Calculated properties

compound; case; method; remark; E_opt(+1 → 0) above E_V of 4H-SiC [eV]; relaxation energy after the vertical transition from charge +1 to 0 [eV]; mass-weighted atomic displacement on charge capture or emission, ΔQ (+1/0) [amu^½ Å]
interstitial carbon near the 4H-SiC(1-100)/SiO2 interface; 1.0 Å into the amorphous SiO2 from interface 1, bonded to 1 C + 1 O at charge +2, bonded to 1 O at charge -2; HSE06; "one site in one model; includes a wider rearrangement of the stack; its rebonding leaves an atom further out short of a bond; this method missed its lab check"; 2.15; 0.65; 1.6